## Sn2ZrSe6 (tin zirconium selenide) (R-3, #148), -3.6% (0001) biaxial strain
r2SCAN+D3(BJ) results
average volume per atom: 25.2 Å^3/atom

## Sr3PbTe4 (Pmmm)
r2SCAN0 results
theoretical minimum direct energy gap: 3.204 eV

## In5P2As2Sb (I-4m2)
LDA results
average volume per atom: 27.6 Å^3/atom

## ordered Ga0.2Al0.8Sb (Imm2, #44)
r2SCAN+D4 results
formation enthalpy: -0.23 eV/atom